Calculated properties

Task: estimate the optB88-vdW//rev-vdW-DF2 result for AlF3(ads) → AlF2(ads) + F(ads) on Al-terminated Ni2Al3(10-11) (remark: the same calculation in rev-vdW-DF2 missed its lab check).
Answer: barrier height from the adsorbed reactant to the transition state 0.81 eV and saddle-point energy with respect to the gaseous reactant -1.88 eV

Q: What does HSE06 ΔSCF on r2SCAN geometries give for an O atom (of a hydroxyl; neighbours Ga at 1.87 Å (which has 4 O), Ga at 1.96 Å (5 O); H at 0.986 Å; 0.99 Å from the defect) at interstitial H (charge -1; as a hydroxyl; nearest metals Ga at 2.5 Å, Ga at 2.5 Å, Ga at 2.7 Å, Ga at 2.9 Å and Ga at 3.1 Å) in amorphous Ga2O3 (remark: a learned potential made the glass; metals trap two of the electrons; without the cell's charged background, about 0.2 eV higher per unit of positive charge)?
A: The O 1s XPS binding energy shift vs. the mean over O atoms in the defect-free film is 1.50 eV.

Task: estimate the harmonic transition-state theory on rev-vdW-DF2 result for the loss of one F atom from adsorbed Al(CH3)F to the Pt(111) surface, leaving Al(CH3)* and F* (remark: this method missed its lab check on barriers; a bond is so stretched that an adsorbate may be little more than its pieces).
Answer: decadic logarithm of the forward rate coefficient in s⁻¹ at 200 °C -7.6, decadic logarithm of the forward rate coefficient in s⁻¹ at 300 °C -3.9 and decadic logarithm of the forward rate coefficient in s⁻¹ at 400 °C -1.3

Q: What does DFT (r2SCAN) give for an In atom (bonded to 6 O at 2.11 to 2.41 Å) in amorphous phase of In-Ga-Zn-O with 3:1:1 cation stoichiometry (defect-free, quenched sample 7) (remark: such values missed their lab check, which had only other elements; a learned potential made the glass)?
A: The C_Q (e²qQ/h) of ¹¹⁵In is -199 MHz and the η (EFG) is 0.56.

Q: What does DD-PBE0 on HSE06 geometries give for a vacant carbon site adjacent to a vanadium substitutional on silicon in 4H-SiC [#186] (4H polytype, charge 0, spin 1/2, on the hexagonal site of C and the hexagonal site of Si, about Cs symmetry)?
A: The total spin-up minus spin-down population of the C atoms is -0.04 electrons, the total spin-up minus spin-down population of the Si atoms is -0.09 electrons and the total spin-up minus spin-down population of the V atoms is 1.13 electrons.

Task: estimate the DFT (PBEsol) result for S migration along the Σ9 (114)[1-10] symmetrical tilt grain boundary in fcc Cu (remark: the same calculation in r2SCAN missed its lab check).
Answer: segregation energy relative to the most stable site in bulk Cu (negative = favourable) -0.49 eV

Q: What does LAK on r2SCAN geometries give for an O atom (bonded to 2 Ga and 1 Zn; 3.49 Å from the defect) at interstitial H (charge -1; as a hydroxyl; nearest metals Ga at 2.5 Å, Zn at 2.5 Å, Zn at 2.5 Å, Ga at 3.0 Å and Ga at 3.0 Å) in amorphous gallium zinc oxide with an atomic Ga:Zn ratio of 2:1 (remark: such values missed their lab check; a learned potential made the glass; metals trap two of the electrons; includes a lasting rearrangement of the glass)?
A: The ¹⁷O C_Q is 3.13 MHz.

Task: estimate the rev-vdW-DF2 result for the band of the antisymmetric deformation of CH3 bonded to O (2 modes per cell) at the reacting site after the step MeOH → OMe* + H* (MeOH dissociates at a bond to H) on Ru(0001) + 1/4 ML O (hcp hollows, 2×2) (1.0 nm² cell) (remark: such values missed their lab check in r2SCAN+rVV10; the product may have lower forms).
Answer: harmonic band position averaged over modes with intensities as weights 1418 cm⁻¹

Task: estimate the LC-ωPBE-D3(BJ)/SMD//B3LYP-D4 result for the aqueous cleavage of the W-O bond of WO2(OH)-OWO2OH (a cluster model of WO3) by NH3 (3 further explicit waters, etchant at 1 mol/L, a path on which the metal first binds the new group) (remark: this method missed its lab check; includes the metal's uptake of water; the metal may hold too few waters; forms with a further bridge, which can be much lower, were left out).
Answer: ΔG of the reactant complex vs. separated reactants (25 °C) -73.1 kJ mol⁻¹, G_rel of the 1st TS (forming W–N bond, 25 °C, zero at separated reactants) -14.6 kJ mol⁻¹, free energy at 25 °C of the intermediate with the bond unbroken and a new non-aqua ligand on the metal centre, relative to the isolated reactants -60.3 kJ mol⁻¹ and Gibbs free energy of TS2 (W–O bond cleavage) relative to the separated reactants at 25 °C -22.1 kJ mol⁻¹

Q: What does rev-vdW-DF2 give for the reaction CH3CH2I* → CH3CHI* + H* on Mo(110) precovered with 4.5 N(CH3)2 per nm² (1.12 nm² cell) (remark: the layer rearranges into a higher form than its reference, and a lower one may exist; a reactant or product has no intact minimum; further bonds break past the saddle)?
A: The dTS(C-H), breaking bond is 1.64 Å, the ν_imag of the transition state (magnitude, slab frozen) is 1269 cm⁻¹, the net adsorbate charge at the transition state from Bader analysis is -0.48 e and the ΔZPE‡ (forward) is -0.15 eV.

Q: What does rev-vdW-DF2 give for a single Al adatom on F-terminated Si(111) (one F per surface Si atom) (remark: the same calculation in r2SCAN+rVV10 missed its lab check on metal adatoms; an idealized termination)?
A: The adsorption energy relative to the free atom (negative = bound) is -1.783 eV.

Q: What does rev-vdW-DF2 give for the reaction ZrCp2Cl2* + Al(N(CH3)2)2* → ZrCp2Cl* + Al(N(CH3)2)2Cl* on Al-terminated D023-ZrAl3(110) (remark: this method missed its lab check)?
A: The transition-state energy relative to the separately adsorbed reactants is 0.52 eV.

Q: What does DFT (r2SCAN) give for cubic diamond (Fd-3m) with 0.781% substitution of C by As (dopant density 1.4×10²¹ cm⁻³) (periodic array of neutral dopants, at the undoped r2SCAN lattice, site symmetry -43m) (remark: not checked against measurements)?
A: The average As nearest-neighbor distance is 1.763 Å, the shift of As away from its nominal lattice site is 0.00 Å and the average nearest-neighbor distance of the replaced atom in the undoped crystal is 1.541 Å.

Q: What does LAK on r2SCAN geometries give for an In atom (bonded to 4 O; to 5 O without the defect; 2.44 Å from the defect) at an O vacancy holding one H (charge +1; as H on metal; the missing O was bonded to 1 In and 2 Zn; nearest metals Zn at 1.8 Å, Zn at 1.9 Å, In at 2.4 Å, In at 3.4 Å and Zn at 3.5 Å) in amorphous In-Zn oxide (In:Zn = 1:1) (remark: such values missed their lab check, which had only other elements; a learned potential made the glass)?
A: The C_Q (e²qQ/h) of ¹¹⁵In is 280 MHz.

Task: estimate the transition-state theory on rev-vdW-DF2//r2SCAN+rVV10 result for the etch step (*N)2(*NH)Si(OCH3) + HF(g) → (*N)2(*NH)SiF + CH3OH(g) (HF replacing OCH3) on β-Si3N4(0001) slab capped with 6.0 NH2/nm² and 6.0 NH/nm² (1.50 nm² cell) (remark: r2SCAN+rVV10 missed its lab check on barriers).
Answer: log10 of the rate constant in s⁻¹ for reaction from the adsorbed state at 25 °C -21.3, log10 of the rate constant in s⁻¹ for reaction from the adsorbed state at 250 °C -7.1 and log10 of the rate constant in s⁻¹ for reaction from the adsorbed state at 600 °C 0.5

Q: What does RPBE//r2SCAN+rVV10 give for the reaction Bi(CH3)3(g) → Bi(CH3)2* + CH3* (dissociative adsorption; Bi(CH3)2 goes to the As atom and CH3 to the In atom) at two bonded surface atoms (bare In and bare As) on clean (110)-oriented InAs surface (1.57 nm² cell) (remark: not checked against measurements)?
A: The adsorption energy before reaction, E(adsorbed) − E(separated) is 0.05 eV and the energy of reaction, from isolated reactants to product is -0.12 eV.

Q: What does HSE06+D3(BJ) give for H_i near the a-HfO2/1L-WS2 interface (0.4 Å into the monolayer WS2 from interface 2, bonded to 1 O at charge +1, bonded to 1 Hf at charge -1) (remark: one site in one model; a metastable level; this method missed its lab check)?
A: The ε(0/-1) − E_VBM (monolayer WS2) is 1.18 eV, the adiabatic (0/-1) trap level below the monolayer WS2 conduction band is 0.89 eV, the ε(0/-1) − E_VBM, a-HfO2 is 2.53 eV and the CTL (0/-1) depth below the a-HfO2 CBM is 3.03 eV.

Task: estimate the r2SCAN ΔSCF on r2SCAN+rVV10 geometries result for an N atom (bonded to 2 C and Ti, and to Zr of the surface; N-C 1.47 Å, N-Ti 2.05 Å, N-surface Zr 2.38 Å) of intact adsorbed Ti(NMe2)4 on monoclinic ZrO2(-111) hydroxylated to 4.5 bridged OH groups/nm² (coverage 0.75 per nm²) (remark: its lab check passed, but had no case like this; a bond of the surface opens).
Answer: binding energy Eb of the nitrogen 1s level with respect to the vacuum level of the surface without adsorbates (calibrated to one measured line) 402.54 eV

Task: estimate the harmonic transition-state theory on r2SCAN+rVV10//rev-vdW-DF2 result for SiClOC(CH3)(CHC(CH3)(O))(a) → SiOC(CH3)(CHC(CH3)(O))(a) + Cl(a) on CoSi2 (110) with Co/Si termination (remark: the same calculation in rev-vdW-DF2 missed its lab check on barriers).
Answer: decadic logarithm of the forward rate coefficient in s⁻¹ at 200 °C 5.0, decadic logarithm of the forward rate coefficient in s⁻¹ at 300 °C 6.4, decadic logarithm of the forward rate coefficient in s⁻¹ at 400 °C 7.3 and lg(k_rev/s⁻¹) at 300 °C, site-normalised, unit coverages 8.1

Q: What does rev-vdW-DF2 with HSE06 band edges give for a boron interstitial in orthorhombic Sb2S3 (with the pure elements as reservoirs) (remark: a lower state may be missing; not checked against measurements)?
A: The formation energy with the Fermi level at midgap is 0.36 eV and the energetically most favorable charge state, Fermi level halfway between VBM and CBM is 1 e.

Q: What does DFT (r2SCAN) give for a tungsten interstitial in α-Al2O3 (net spin 1 μB at charge -1 and 0 μB at charge -2) (remark: one charge is never the lowest (negative U); such values missed their lab check)?
A: The luminescence band width at 0 K for capture of a hole by the defect with charge -2 is 0.67 eV.

Task: estimate the HISS result for an arsenic substitutional on gallium in zincblende GaP (net spin 0 μB at charge 0 and 1 μB at charge -1) (remark: such barriers missed their lab check, and real ones can be far lower).
Answer: classical thermal barrier for electron capture from the 1D configuration-coordinate model, starting charge state 0 0.07 eV

Task: estimate the binary-encounter-Bethe (BEB) theory on G0W0 levels//ωB97X-D3(BJ) result for gaseous CoI (name: cobalt monoiodide) (remark: not checked against measurements).
Answer: 10 eV total electron ionisation (EI) cross-section 0.428 Å², 12 eV total electron ionisation (EI) cross-section 1.35 Å², 15 eV total electron ionisation (EI) cross-section 2.72 Å², 20 eV total electron ionisation (EI) cross-section 4.47 Å², 30 eV total electron ionisation (EI) cross-section 6.82 Å² and 50 eV total electron ionisation (EI) cross-section 8.66 Å²

Q: What does hybrid DFT (HSE06) give for vanadium (V, which isn't a vacancy) on Si's site in ZrSiO4 [I41/amd] (remark: this method missed its lab check)?
A: The most positive stable charge state is 1 e.